Computed values

Co(acac)2/SiCl₄/H₂ thermal ALD process for CoSi on CoSi(100) with mixed Co/Si termination, doses: 10 Pa for 2 s then 100 Pa for 10 s then 100 Pa for 10 s, with 5 s purges, acac: acetylacetonate by a mean-field microkinetic model on RPBE//rev-vdW-DF2 (worse than guessing on published processes) (remark: this model missed its lab check; growth from the precursor alone may be false; the model has no sink for the precursor's carbon, so any that stays limits growth; some by-products' volatility is assumed; no growth of CoSi; that may be false, as this functional puts deposition too far uphill) => net Co atom uptake per ALD cycle at 100 °C 0.00 atoms/nm², net Si atom uptake per ALD cycle at 100 °C 0.00 atoms/nm², net Co atom uptake per ALD cycle at 200 °C 0.00 atoms/nm², net Si atom uptake per ALD cycle at 200 °C 0.00 atoms/nm², net Co atom uptake per ALD cycle at 300 °C 0.00 atoms/nm², net Si atom uptake per ALD cycle at 300 °C 0.00 atoms/nm²